Compound; Symmetry; Case; measured; Functional; Remark; Result
PbSnO2; No. 129; two-dimensional (2D) nanosheet, 2 layers thick; -; PBE+D3(BJ); -; CBM depth below vacuum 2.16 eV
IrCu5Al4; C2/m; -; -; PET-OMat-S (machine-learned potential); -; minimum optical phonon frequency ω_min at the Γ point (imaginary modes negative) 75.47 cm^-1
(111)-oriented L12 PdCu3 surface; No. 221; film thickness 6.4 Å; -; PBE; -; surface energy 1.32 J/m²
(001)-oriented pseudobrookite MgTi2O5 surface; -; film thickness 10.1 Å; -; PBE; -; surface energy 1.05 J/m²
CdSnF6; No. 148; Sb_Sn center, substitution level 1/4; -; PBE; -; "total magnetization of the cell 0.926 Bohr magnetons; maximum atom-resolved spin moment 0.239 Bohr magnetons"
Cd2InGa3O8; No. 166; Cd_Ga^0 center, supercell of 28 atoms; -; PBE; doubtful; "total magnetization of the cell 0.124 Bohr magnetons; maximum atom-resolved spin moment 0.022 Bohr magnetons"
GeSb2Te4; No. 160; -; -; r2SCAN+rVV10; -; "length of lattice vector a 4.248 Å; cell parameter along the c axis 42.01 Å"
Al4PAs3; R3m; under +3% of biaxial strain in the (0001) plane ({111} on the underlying cubic axes); -; PBEsol; -; "length of lattice vector a 4.097 Å; cell parameter along the c axis 38.38 Å"
InAlN2; Pmn21; (100) surface, 9.9 Å film; -; WC; doubtful: it includes the strain energy of another functional's geometry; surface energy 1.60 J/m²
Na4BrCl3; No. 221; -; -; PBEsol; -; cell volume per atom 22.9 Å^3/atom
(001)-oriented B20-type MnGe surface; -; film thickness 4.7 Å; -; LDA; -; "DOS near E_F (about ±0.2 eV) 0.758 states/eV per atom; spin polarisation of the electronic states near the Fermi level -21.84 %; maximum atom-resolved spin moment 2.646 Bohr magnetons"
NbSb2O3; No. 123; -; -; PBEsol; -; "density ρ 7.053 g/cm^3; nearest-neighbor distance averaged over all atoms 2.173 Å; mean interatomic distance between niobium and its 4 nearest neighbouring atoms 2.173 Å; mean interatomic distance between antimony and its 4 nearest neighbouring atoms 2.284 Å"
ZrSnGeSi3N8; R3m; -; -; PBEsol; doubtful; "orientationally averaged electronic relative permittivity ε_r,∞ 7.648; isotropically averaged refractive index n(λ → ∞) 2.766"
CaPtSi3; I4mm; Sc substituting for Ca, 1 in 5; -; r2SCAN; -; DOS near E_F (about ±0.4 eV) 0.273 states/eV per atom
SrAg4PSb; No. 160; Ag_Sr^0 center, supercell of 28 atoms; -; PBEsol; -; maximum host-atom displacement 1.355 Å
MnPtSe3S; -; two-dimensional (2D) nanosheet; -; WC; doubtful: it includes the strain energy of another functional's geometry; E_mix (reference: MnPtS4 and MnPtSe4 sheets of the same type) 0.430 meV/atom
(11-20)-oriented In3AlP4 surface; No. 156; film thickness 8.1 Å; -; PBEsol+D3; -; CBM depth below vacuum 3.60 eV
Sr2TiSnO6; Fm-3m; -; -; PBEsol; -; cell volume per atom 12.6 Å^3/atom
Cs2MnHF5; No. 107; -; -; PBEsol; -; net magnetic moment μ 0.33 μB/atom
Rh2As; Fm-3m; neutral Rh interstitial, 24-atom cell, As-rich; -; r2SCAN; doubtful; E_form 3.13 eV
CoPdSi2; P21; (100) surface, 4.6 Å film; -; SevenNet-0 (machine-learned potential); -; surface energy 0.78 J/m²
zinc-blende AlP; F-43m; (110) surface, 9.7 Å film; -; PET-OMat-S (machine-learned potential); -; surface energy 0.89 J/m²
InGaAsSb; No. 160; Se_As center, x_Se = 25%; -; PBE; -; DOS near E_F (about ±0.4 eV) 0.174 states/eV per atom
ZrHfSe4; I-4m2; (100) surface, 7.9 Å film; -; HSE06; -; calculated band-gap energy 1.08 eV
Sc6InN7; C2/m; neutral In-on-Sc antisite (site 3 of 3), 28-atom cell; -; PBEsol; -; "mean outward displacement of first-shell atoms from the defect site 0.062 Å; maximum host-atom displacement 0.069 Å"
wurtzite MgO; P63mc; neutral Mg vacancy, 36-atom cell, O-rich; -; PBEsol; -; E_form 3.50 eV
WTa2; Fmmm; (010) surface, 4.6 Å film; -; PBEsol; -; surface energy 2.92 J/m²
GaAlAsP; Cm; -; -; r2SCAN; -; ΔE_f -0.59 eV/atom
FeB; Cmcm; (001) surface, 7.4 Å film; FeB (Pnma): work function = 3.6 eV; PBE; -; E_vac − E_F 5.00 eV
Si4CGe3; R3m; -; -; revTPSS; -; DOS near E_F (about ±0.4 eV) 0.076 states/eV per atom
HfSSe; No. 10; two-dimensional (2D) nanosheet, 2 layers thick; -; rev-vdW-DF2; -; electron effective mass 0.33 m_0
(001)-oriented FeF2 surface; No. 136; film thickness 5.6 Å; -; PBEsol; not the ground state; maximum atom-resolved spin moment 3.355 Bohr magnetons